{"formula": "Zr3SnSi4S2O14", "sg": "Pm", "xc": "MACE-MPA-0 (machine-learned potential)", "formation energy [eV atom⁻¹]": -2.64}